Al3P2Sb [P3m1], on the lattice of Ga3P2Sb
functional: PBE
remark: without LO-TO splitting
highest-frequency Γ mode without LO–TO splitting: 423 cm-1